DFT results

Task: estimate the HSE06 hybrid DFT result for a single Ti adatom on a free-standing 2H-MoS$_{2}$ monolayer biaxially strained by −2% (compressive) (remark: the same atoms are lower as another defect; such sites, shapes and spins missed their lab check).
Answer: h_Ti above the outer atomic plane (q = +1) 1.55 angstrom, net Bader charge of Ti in the +1 charge state 1.22 e, M$_{tot}$ (spin only, q = 0) 4 μB, distance from Ti to the nearest S atom, charge state q = 0 2.34 angstrom, h_Ti above the outer atomic plane (q = 0) 1.49 angstrom and net Bader charge of Ti in the 0 charge state 1.18 e